We ran r²SCAN+rVV10 on Cd31CmAsTe24S7 (space group Cm) and found that its volumetric mass density is 5.70 g/cm3, its E_hull (compound itself excluded from the hull) is 46 meV per atom and its cohesive energy is 2.60 eV atom⁻¹.
We ran r²SCAN+rVV10 on CsKAgNbS4 (space group C2/c) (spin-restricted) and found that its volumetric mass density is 3.56 g/cm3 and its cohesive energy is 4.18 eV atom⁻¹.
We ran r2SCAN meta-GGA on VPt2N (space group R3m) and found that its volumetric mass density is 14.71 g/cm3, its E_hull (compound itself excluded from the hull) is 234 meV per atom, its cohesive energy is 5.65 eV atom⁻¹ and its electronic DOS g(E_F) is 0.70 per eV per atom.
When Fe17O18 (space group P-1) is calculated with r²SCAN+U+rVV10, the volumetric mass density is 5.73 g/cm3 and the E_hull (compound itself excluded from the hull) is 22 meV per atom.
We ran r²SCAN+U on FeThO3 (space group Pnma) and found that its volumetric mass density is 8.81 g/cm3 and its E_hull (compound itself excluded from the hull) is 103 meV per atom.
When TiS2 (titanium disulfide) (space group R-3m) is calculated with r²SCAN+rVV10, the volumetric mass density is 3.22 g/cm3, the E_hull (compound itself excluded from the hull) is 39 meV per atom, the cohesive energy is 5.17 eV atom⁻¹ and the electronic DOS g(E_F) is 0.07 per eV per atom. In the lab, TiS2 (P-3m1) shows a density of 3.22 g/cm³ (approximate) and a cohesive energy of 4.94 eV per atom (heats of formation).
We ran r²SCAN+rVV10 on Ac3MgIr (space group Imm2) and found that its volumetric mass density is 8.92 g/cm3, its E_hull (compound itself excluded from the hull) is 23 meV per atom, its cohesive energy is 4.58 eV atom⁻¹ and its electronic DOS g(E_F) is 0.85 per eV per atom.
When Pd5IrTe4 (space group C2) is calculated with r2SCAN meta-GGA, the volumetric mass density is 9.64 g/cm3, the cohesive energy is 3.99 eV atom⁻¹ and the electronic DOS g(E_F) is 0.37 per eV per atom.
When KNi9Ge4 (space group I4/mcm) is calculated with r2SCAN meta-GGA, the volumetric mass density is 7.76 g/cm3, the E_hull (compound itself excluded from the hull) is 80 meV per atom, the cohesive energy is 4.33 eV atom⁻¹ and the electronic DOS g(E_F) is 0.71 per eV per atom.
When Y2Pd (space group Fd-3m) (spin-restricted) is calculated with r2SCAN meta-GGA, the volumetric mass density is 6.26 g/cm3, the cohesive energy is 4.70 eV atom⁻¹ and the electronic DOS g(E_F) is 0.837 per eV per atom.
When Cs2Be7FeHf8Te8 (space group P1) is calculated with r²SCAN+rVV10, the volumetric mass density is 7.47 g/cm3, the E_hull (compound itself excluded from the hull) is 34 meV per atom, the cohesive energy is 4.80 eV atom⁻¹ and the electronic DOS g(E_F) is 0.27 per eV per atom.
When TmTi30C31 (space group R-3) is calculated with r2SCAN meta-GGA, the volumetric mass density is 5.15 g/cm3, the E_hull (compound itself excluded from the hull) is 26 meV per atom and the electronic DOS g(E_F) is 0.13 per eV per atom.
When YNi3 (space group R3m) is calculated with r2SCAN meta-GGA, the volumetric mass density is 7.79 g/cm3, the cohesive energy is 4.80 eV atom⁻¹ and the electronic DOS g(E_F) is 0.827 per eV per atom.
We ran r2SCAN meta-GGA on Ac5Ni2Pd2In (space group P4/mbm) and found that its volumetric mass density is 9.44 g/cm3, its cohesive energy is 4.24 eV atom⁻¹ and its electronic DOS g(E_F) is 0.56 per eV per atom.
We ran r²SCAN+rVV10 on Cu2HgSnTe4 (space group Pmn2_1) and found that its volumetric mass density is 6.69 g/cm3, its E_hull (compound itself excluded from the hull) is 10 meV per atom, its cohesive energy is 2.97 eV atom⁻¹ and its electronic DOS g(E_F) is 0.00 per eV per atom. As measured, Cu2HgSnTe4 (stannite, I-42m) has a density of 6.76 g/cm³ (300 K, X-ray).
When BaLaScOsSiO3 (space group P4/nmm) is calculated with r2SCAN meta-GGA, the volumetric mass density is 7.27 g/cm3, the E_hull (compound itself excluded from the hull) is 137 meV per atom, the cohesive energy is 6.37 eV atom⁻¹ and the electronic DOS g(E_F) is 0.13 per eV per atom.
We ran r2SCAN meta-GGA on Hf3TaRu4 (space group Im-3m) and found that its volumetric mass density is 14.09 g/cm3, its E_hull (compound itself excluded from the hull) is 24 meV per atom, its cohesive energy is 7.26 eV atom⁻¹ and its electronic DOS g(E_F) is 0.41 per eV per atom.
We ran r²SCAN+rVV10 on HgCd4ZnTe2Se4 (space group P1) and found that its volumetric mass density is 6.07 g/cm3 and its cohesive energy is 2.55 eV atom⁻¹.
When 2H-NbSe2 (space group P63/mmc) is calculated with r²SCAN+rVV10, the volumetric mass density is 6.22 g/cm3, the E_hull (compound itself excluded from the hull) is -48 meV per atom, the cohesive energy is 5.07 eV atom⁻¹ and the electronic DOS g(E_F) is 0.33 per eV per atom. In the lab, it shows a density of 6.3 g/cm³.
When NbMoTe3I (space group C2/m) is calculated with r²SCAN+rVV10, the volumetric mass density is 7.06 g/cm3, the E_hull (compound itself excluded from the hull) is 17 meV per atom, the cohesive energy is 4.08 eV atom⁻¹ and the electronic DOS g(E_F) is 0.22 per eV per atom.
When Pb7PtAl16Se16S16 (space group C2) is calculated with HSEsol, the volumetric mass density is 4.78 g/cm3.
When TiNi3 (space group P6_3/mmc) is calculated with r2SCAN meta-GGA, the volumetric mass density is 8.16 g/cm3, the E_hull (compound itself excluded from the hull) is 15 meV per atom, the cohesive energy is 5.11 eV atom⁻¹ and the electronic DOS g(E_F) is 0.28 per eV per atom.
When Bi7Ni4PO24 (space group Pmm2) is calculated with r²SCAN+U, the volumetric mass density is 8.07 g/cm3, the E_hull (compound itself excluded from the hull) is 123 meV per atom and the electronic DOS g(E_F) is 0.05 per eV per atom.
We ran GGA-PBEsol on Ca2Th3Ge3 (space group P63/mcm) and found that its volumetric mass density is 7.92 g/cm3, its E_hull (compound itself excluded from the hull) is 130 meV per atom and its electronic DOS g(E_F) is 0.85 per eV per atom.
When Ni2Al5Ge (space group P2_1/m) is calculated with r2SCAN meta-GGA, the volumetric mass density is 4.68 g/cm3, the E_hull (compound itself excluded from the hull) is 71 meV per atom, the cohesive energy is 4.23 eV atom⁻¹ and the electronic DOS g(E_F) is 0.24 per eV per atom.
We ran r2SCAN meta-GGA on Mg2RhPd (space group Fm-3m) and found that its volumetric mass density is 7.10 g/cm3, its E_hull (compound itself excluded from the hull) is -5 meV per atom, its cohesive energy is 3.87 eV atom⁻¹ and its electronic DOS g(E_F) is 0.25 per eV per atom.
When Ni2Sc2O7 (space group Fd-3m) is calculated with r²SCAN+U, the volumetric mass density is 5.02 g/cm3.
When BaGeO3 (barium germanate) (space group P2_1/c) is calculated with r2SCAN meta-GGA, the volumetric mass density is 4.85 g/cm3, the E_hull (compound itself excluded from the hull) is 20 meV per atom and the cohesive energy is 5.37 eV atom⁻¹. Experiment gives BaGeO3 (hexagonal) a density of 4.73 g/cm³.
We ran r2SCAN meta-GGA on YAu2 (space group I4/mmm) and found that its volumetric mass density is 12.81 g/cm3, its E_hull (compound itself excluded from the hull) is -68 meV per atom, its cohesive energy is 4.57 eV atom⁻¹ and its electronic DOS g(E_F) is 0.35 per eV per atom.
When LaBe2PN4 (space group P3_121) is calculated with r2SCAN meta-GGA, the volumetric mass density is 4.92 g/cm3, the E_hull (compound itself excluded from the hull) is 71 meV per atom and the cohesive energy is 5.45 eV atom⁻¹.
We ran r2SCAN meta-GGA on Cs2Mg2PtTiSb2O12 (space group P2_1/m) (spin-restricted) and found that its volumetric mass density is 4.75 g/cm3 and its cohesive energy is 4.76 eV atom⁻¹.
We ran r2SCAN meta-GGA on GaTaO4 (gallium tantalate) (space group I4_1md) and found that its volumetric mass density is 8.03 g/cm3, its E_hull (compound itself excluded from the hull) is 40 meV per atom and its cohesive energy is 6.34 eV atom⁻¹.